{"formula": "Na₃LuCl₆", "sg": "R3", "xc": "PET-MAD-S 1.6+D3(BJ) (machine-learned potential)", "lowest optical phonon at the zone centre (negative if imaginary) [cm⁻¹]": 78.66}
{"formula": "Ru₃IrGeSi₃", "sg": "R3", "xc": "DFT (r2SCAN)", "lowest optical phonon at the zone centre (negative if imaginary) [cm⁻¹]": 116.2}
{"formula": "Cu3Au-type Pt₃Mg", "xc": "vdW-DF2", "lowest optical phonon at the zone centre (negative if imaginary) [cm⁻¹]": 94.56}
{"formula": "L10 FePt", "sg": "P4/mmm", "xc": "DFT (r2SCAN)", "lowest optical phonon at the zone centre (negative if imaginary) [cm⁻¹]": 162.5}